Computed values

[DFT (r2SCAN)] orthorhombic FeNi14Zn [Amm2]: magnetic polarization J = 0.85 T, spin polarisation P(EF) = -70 %
[r2SCAN+U+rVV10] monoclinic CsCuInCl6 [C2]: magnetic polarization J = 0.042 T
[DFT (r2SCAN)] MnFeCo2Ir2Ga2 [P-4m2]: magnetic polarization J = 1.07 T, spin polarisation P(EF) = 19 %
[DFT (r2SCAN)] HfV6Ga6 [Immm]: magnetic polarization J = 0.046 T, spin polarisation P(EF) = -14 %
[r2SCAN+rVV10] Rb3CeP2S8 [P21]: magnetic polarization J = 0.031 T
[r2SCAN+U+rVV10] cubic Fr2MnI6 [Fm-3m]: magnetic polarization J = 0.095 T, spin polarisation P(EF) = 65 %
[DFT (r2SCAN)] Sc3GaAl3 [Imm2]: magnetic polarization J = 0.086 T, spin polarisation P(EF) = 23 %
[DFT (r2SCAN)] HfCr2Pt9 [P4/mmm]: magnetic polarization J = 0.39 T, spin polarisation P(EF) = 44 %
[DFT (r2SCAN)] tetragonal RhSnRuO6 [P4_2nm]: magnetic polarization J = 0.12 T, spin polarisation P(EF) = 56 %
[r2SCAN+rVV10] triclinic Rb2LiNp3S8 [P1]: magnetic polarization J = 0.22 T
[DFT (r2SCAN)] orthorhombic Gd3CoGe2 [Pnma]: magnetic polarization J = 1.78 T, spin polarisation P(EF) = 82 %
[DFT (r2SCAN)] Sc4FeCo3 [I4/mmm]: magnetic polarization J = 0.096 T, spin polarisation P(EF) = -19 %
[DFT (r2SCAN)] hexagonal YHfCu2Ga2 [P-6m2]: magnetic polarization J = 0.078 T, spin polarisation P(EF) = 6 %
[DFT (r2SCAN)] rhombohedral V2Te3 [R-3c]: magnetic polarization J = 0.38 T, spin polarisation P(EF) = 94 %
[r2SCAN+rVV10] monoclinic Tl3PbPu2S6 [C2/m]: magnetic polarization J = 0.32 T, spin polarisation P(EF) = 100 %
[DFT (r2SCAN)] tetragonal Ca4ZnAl [P4/mmm]: magnetic polarization J = 0.026 T, spin polarisation P(EF) = -6 %
[r2SCAN+U] V(PO4)F [P-1]: magnetic polarization J = 0.14 T
[r2SCAN+U] Yb2Co(SO4)2(TeO3)2 [P-1]: magnetic polarization J = 0.039 T
[DFT (r2SCAN)] monoclinic Na3ScF7 [Cm]: magnetic polarization J = 0.083 T, spin polarisation P(EF) = -100 %
[DFT (r2SCAN)] TiCoGe [Pnma]: magnetic polarization J = 0.24 T, spin polarisation P(EF) = -7 %
[DFT (r2SCAN)] monoclinic AgBe2Cl6 [C2/c]: magnetic polarization J = 0.060 T, spin polarisation P(EF) = -98 %
[DFT (r2SCAN)] tetragonal MnCuZn6 [P4/mmm]: magnetic polarization J = 0.37 T, spin polarisation P(EF) = -22 %
[r2SCAN+U] CaFe2NpO6 [P1]: magnetic polarization J = 0.091 T
[DFT (r2SCAN)] orthorhombic Am4O4S3 [Amm2]: magnetic polarization J = 1.40 T, spin polarisation P(EF) = 100 %